With PBE, we obtain for a neutral Si vacancy (site 2 of 2) in HfZrSi2O8 [I-4m2] (36-atom cell) a net spin moment of the cell of 4 μB and a largest spin moment on one atom of 0.699 μB.
With rSCAN, we obtain for a Si-on-Al substitution in trigonal AlB₂P₃ [P3m1, #156] (1/4 substitution) (remark: doubtful: it includes the strain energy of another functional's geometry) a substitution energy of 1.0 eV.
With PET-OMat-S (machine-learned potential), we obtain for the (100) surface of tetragonal cobalt nickel silicide (Co₂NiSi₆) [I4/mmm, #139] (7.6 Å thick film) a surface energy of 1.5 J/m².
Calculations on a Ge-on-N substitution (site 1 of 2) in orthorhombic scandium indium nitride (Sc₂InN₃) [Immm, #71] (1/15 substitution) with SevenNet-l3i5 (machine-learned potential) yield a substitution energy of 4.2 eV.
Calculations on orthorhombic ordered ZnS₀.₂Se₀.₆Te₀.₂ [Imm2, #44] with PBEsol yield a hole mass (harmonic mean over directions) of 0.243 m_e, a shear modulus (Hill average) of 28.45 GPa and a Young's modulus (Hill average) of 74.41 GPa.
Calculations on a neutral vacant Te site (site 1 of 4) in a sheet of MoTe₄Br (36-atom supercell, elemental reference states) with LDA yield a formation energy of 1.9 eV.
With vdW-DF-cx, we obtain for CaMg3F8 [Pm-3m] (remark: doubtful: the cell and its end members may not have kept one structure) an energy of mixing from CaF2 and MgF2 in the Fm-3m structure of 30.46 meV/atom.
Calculations on monoclinic nickel(II) chromate [C2/m, #12] with PBE+D3(BJ) yield a formation energy of -1.2 eV per atom.
Calculations on a neutral vacant Si site (site 1 of 2) in monoclinic ordered Ge₀.₂₅Si₀.₇₅O₂ [P2/m, #10] (48-atom supercell, elemental reference states) with PBEsol yield a formation energy of 14.3 eV.
With PET-OMAD-S (machine-learned potential), we obtain for hexagonal indium monobismuthide(11-20) surface [P6₃/mmc, #194] (4.3 Å thick film) a surface energy of 0.2 J/m².
Measurements on bulk Al2O3 (phase not stated) find a band gap of 8.7 eV (approximate value). With r2SCAN+D4, we obtain for rhombohedral aluminium oxide(11-20) surface [R-3, #148] (9.6 Å thick film) a calculated band gap of 4.4 eV.
Calculations on orthorhombic ordered Cd₀.₇₅Zn₀.₂₅Se₀.₂₅S₀.₇₅ [Pmm2, #25] with PET-OMat-S+D3(BJ) (machine-learned potential) yield a bulk modulus of 59 GPa.
Calculations on a neutral S-on-Bi antisite (next to 3 S) in Bi3Te2S [P-3m1] (36-atom cell, from the pure elements) with r2SCAN+D4 (remark: doubtful: it includes the strain energy of another functional's geometry) yield a formation energy of 1.7 eV.
Calculations on a free-standing 2D crystal of rhombohedral WSTe [R3m, #160] (2 layers thick) with PBE+D3(BJ) yield a mean distance to the nearest neighbour of 2.523 Å, a height between the outermost atoms of 9.829 Å and a mean spacing of the layers of 6.423 Å.
Calculations on tetragonal Fe₂CoNi intermetallic [P4/mmm, #123] with MACE-MPA-0 (machine-learned potential) yield a shear modulus (Hill average) of 50.15 GPa, a Young's modulus (Hill average) of 135.4 GPa, an elastic constant C11 of 256.8 GPa, an elastic constant C12 of 50.68 GPa, an elastic constant C13 of 136.5 GPa and an elastic constant C33 of 199.2 GPa.
With PBEsol, we obtain for cubic titanium cobalt germanide (Ti₄Co₇Ge₆) [Im-3m, #229] a lattice constant a of 7.560 Å.
Calculations on the (11-20) surface of α-LiAlO2 [R-3m] (4.2 Å film) with PBE0@PBE yield a calculated band gap of 4.9 eV.
Calculations on the (010) surface of HfZrO4 [Pmmn] (3.6 Å film) with HSE06@PBE yield an electron affinity of 1.9 eV.
With PBEsol, we obtain for orthorhombic Nb₃Ti₂CN₄(010) surface [Immm, #71] (4.3 Å thick film) a surface energy of 1.6 J/m².
Calculations on neutral Ge on the Si site in orthorhombic ordered Ge₀.₅Si₀.₅O₂ [C222₁, #20] (24-atom supercell, elemental reference states) with r2SCAN yield a formation energy of 3.8 eV.
With PBEsol, we obtain for a Ge-on-Al substitution (site 2 of 2) in orthorhombic aluminium hydride [Pnnm, #58] (doped with 8.33% germanium) a lattice constant a of 5.430 Å, a lattice constant b of 7.391 Å, a lattice constant c of 5.817 Å, a mean distance from the doped site to its 6 nearest neighbours of 1.760 Å and a change in volume per atom of 2.003 %.
With BLYP, we obtain for a Hf-on-Ti substitution in orthorhombic lithium lanthanum titanium oxide (LiLaTi₂O₆) [Pmm2, #25] (1/8 substitution) (remark: doubtful: it includes the strain energy of another functional's geometry) a substitution energy of -0.8 eV.
With PBEsol, we obtain for the (110) surface of tetragonal CoCuAl₂ intermetallic [P4/mmm, #123] (4.0 Å thick film) a net magnetic moment of 0.2 μB per atom.
With PBE+D3(BJ), we obtain for a Bi-on-Se substitution in orthorhombic ordered WS₁.₅Se₀.₅ [Pmm2, #25] (1/4 substitution) a lattice constant a of 3.180 Å, a lattice constant b of 12.68 Å, a lattice constant c of 5.516 Å, a mean distance from the doped site to its 3 nearest neighbours of 2.874 Å and a change in volume per atom of 2.729 %.